La₆AgIn₅ intermetallic (space group #65) by r²SCAN → unit cell dimension a 5.570 Å, unit cell dimension b 16.72 Å, c 7.904 Å, density 6.835 g/cm^3, nearest-neighbor distance averaged over all atoms 3.381 Å, closest atom–atom distance 3.365 Å